Computed values

ScIn [P4/mmm], neutral Sc vacancy, 32-atom cell | r2SCAN | avg. 1NN radial relaxation around the defect (+ outward, − inward): -0.051 Å | maximum displacement of a host atom from its unrelaxed position: 0.117 Å
InGa₂AlAs₄ [Amm2, No. 38], neutral gallium-on-arsenic antisite defect (next to 2 Ga and 2 In), 64-atom host supercell | HISS | calculated largest eigenvalue gap in the neighborhood of the Fermi level: 0.711 eV | calculated highest occupied to lowest unoccupied eigenvalue gap: 0.711 eV
Cd3Zn3S4Se2 [P-4m2], neutral Zn vacancy (next to 4 S), 24-atom cell, from the pure elements | HSE06 (remark: doubtful: it includes the strain energy of another functional's geometry) | formation energy: 5.1 eV
ScZn3InO6 [R3m], neutral Zn vacancy (site 3 of 3), 33-atom cell | r2SCAN (remark: doubtful: the cell, or its vacuum, may be too small for this result) | avg. 1NN radial relaxation around the defect (+ outward, − inward): 1.180 Å | maximum displacement of a host atom from its unrelaxed position: 1.503 Å